Computed values

We ran optB88-vdW//rev-vdW-DF2 on the reaction CH3C* → CH3* + C* on N-terminated ε-TaN(10-11) (remark: the same calculation in rev-vdW-DF2 missed its lab check) and found that its reaction barrier measured from the adsorbed reactant is 1.74 eV. We ran RPBE on Fe_W in α-wolfram and found that its solute local moment is 2.4 μB and its defect-induced magnetic moment change ΔM is 2.9 μB. We ran optB88-vdW//r2SCAN+rVV10 on the reaction GaMe3 → C3H8Ga* + H* (by C-H scission, with the H going to the surface's N; GaMe3 = trimethylgallium) on bare (100) face of TiN (surface cell area 1.16 nm²) (remark: r2SCAN+rVV10 missed its lab check on barriers) and found that its barrier height measured from the adsorbed state is 1.37 eV and its ETS − E(separated reactants) is 0.04 eV. When N on O's site in amorphous In-Zn oxide (In:Zn = 2:1) (at an O site originally bonded to Zn at 2.09 Å, In at 2.15 Å, In at 2.17 Å, In at 2.21 Å) is calculated with r2SCAN meta-GGA (remark: a learned potential made the glass; not checked against measurements, and a related check on crystals missed; a single hole may be bound too weakly; one site in one model), the transition level ε(+1/0) measured down from the CBM is 0.11 eV and the transition level ε(+1/0) measured from the VBM is 0.61 eV. We ran r2SCAN+rVV10 on individual Pd atom on a free-standing 1H-WSe₂ monolayer in which O occupies one Se site of the upper Se plane (binding site reached from above, in-plane periodic sheet, 81 atoms per cell excluding the adatom) and found that its E_HOMO − E_vac (atom side) is -5.15 eV and its LUMO energy referenced to vacuum at the atom-bearing face is -3.61 eV. We ran optB88-vdW//r2SCAN+rVV10 on the reaction Ru(EtCp)2 → Ru(EtCp)* + EtCp* (Ru(EtCp)2 = bis(ethylcyclopentadienyl)ruthenium) at a full inhibitor layer of butanethiol (bound by BuSH → C4H9S* + ½ H2; 6.1 per nm²), less one molecule per cell, on clean Co(0001) (surface cell area 1.47 nm²) (remark: not checked against measurements; a structure isn't fully relaxed; a surface atom is drawn up, over an unknown barrier; an inhibitor lifts off the surface, over an unknown barrier; from a constrained structure, not a true saddle; includes a rearrangement of the surface; the inhibitors move aside, over an unknown barrier) and found that its ETS − E(separated reactants) is 4.22 eV, its barrier height measured from the adsorbed state is 4.97 eV and its change in transition-state energy on inhibition, inhibited minus uninhibited, most favourable site on each surface is 4.67 eV. When the electron-attachment-induced fragmentation of vapor-phase CH₂F₂ into CHF₂⁻ and neutral H is calculated with PBE0-D3(BJ)//ωB97X-D3(BJ) (remark: not checked against measurements), the 0 K thermochemical threshold energy is 3.64 eV. When an In atom (with a share of the trapped electrons; neighbours O at 2.11, 2.18, 2.49 and 2.52 Å; nearest metal Ga at 2.72 Å; 3.25 Å from the defect) at interstitial H (charge -1; as a hydroxyl; nearest metals Ga at 2.6 Å, Zn at 2.6 Å, Zn at 2.7 Å, In at 3.0 Å and Ga at 3.2 Å) in InGaZnO₄ in the amorphous state is calculated with HSE06 on r2SCAN geometries (remark: such values missed their lab check, which had only other elements; a learned potential made the glass; it may ionize in a larger cell; metals trap two of the electrons, and in HSE06 such forms are almost never as stable as charge +1; includes a lasting rearrangement of the glass), the ¹¹⁵In quadrupolar coupling constant C_Q is -399 MHz and the quadrupolar asymmetry is 0.71. We ran LAK on r2SCAN geometries on an In atom (bonded to 5 O; 3.77 Å from the defect) at an O vacancy holding one H (charge -1; as H on metal; the missing O was bonded to 1 Ga and 3 Zn; nearest metals Ga at 1.7 Å, Zn at 2.0 Å, Zn at 2.7 Å, Zn at 3.1 Å and Zn at 3.2 Å) in amorphous In-Ga-Zn-O (In:Ga:Zn = 1:3:6) (remark: such values missed their lab check, which had only other elements; a learned potential made the glass; it may ionize in a larger cell; metals trap two of the electrons, and in HSE06 such forms are almost never as stable as charge +1) and found that its ¹¹⁵In quadrupolar coupling constant C_Q is -176 MHz. We ran r2SCAN+rVV10 on SiMe4 adsorbed on Si(110), with one H on each top Si atom (coverage 0.80 × 10¹⁴ cm⁻², molecular state) and found that its distortion energy of the surface on adsorption is 0.00 eV, its deformation energy of the adsorbate is 0.00 eV, its interaction energy between the distorted adsorbate and distorted surface is -0.28 eV and its non-local dispersion part of the adsorption energy is -0.22 eV. When Al-terminated L12 Al3Sc(100) with 15.7 O atoms per nm², deposited at random and annealed (mean of 2 samples, 134 Å² surface cell) is calculated with r2SCAN + Boltzmann transport (remark: this method missed its lab check on pure metals), the diffusivity of surface scattering, 1 - p (0 if perfectly specular) is 0.594 and the resistivity increase due to surface scattering times film thickness, per surface, for thick films is 15.93 μΩ cm nm. When a free-standing TiO₂(101) thin film (rutile, P42/mnm, 6 cation layers) (2×1 supercell, 2 NH₃ adsorbed on each surface per 50 Å² cell) is calculated with one-shot HSE06 on r2SCAN+rVV10 orbitals and geometries (remark: not checked against measurements; sensitive to the arrangement of H; one-shot gaps come out too wide in this compound; the k-mesh can miss a band edge), the Eea averaged over the two sides is 1.40 eV and the computed E_gap (counting any surface states) is 4.0 eV.